DFT results

[HSE] ZrVSe4 (P2_1): computed Eg = 0.00 eV
[HSE] Ge7Si3 (I-4m2), In substituting for Ge (site 3 of 4), 1 in 21: energy of substitution = 1.08 eV
[r2SCAN+rVV10+SOC] Mo2Re2S5Se3 (Pm): density of states N(E) averaged over approximately EF ± 0.4 eV = 0.397 states/eV per atom
[r²SCAN] La5GaAl2 (I4/mcm), neutral vacancy on the gallium sublattice, 32-atom simulation cell, with respect to the elemental phases: formation enthalpy = 1.95 eV
[v2-sregTM] Ca3PtGa3Sn2 (P-62m): density of states N(E) averaged over approximately EF ± 0.2 eV = 0.309 states/eV per atom
[GGA-PBEsol] HgTe (F-43m), Ge substituting for Te, 1 in 27: energy of substitution = 1.45 eV
[DFT-LDA] SnSi (P6_3/mmc) (remark: doubtful: it includes the strain energy of another functional's geometry): E_f = 0.11 eV/atom
[MS0] SrNiH6 (R-3m), neutral vacancy on the hydrogen sublattice, 32-atom simulation cell, with respect to the elemental phases (remark: doubtful: it includes the strain energy of another functional's geometry): formation enthalpy = 0.71 eV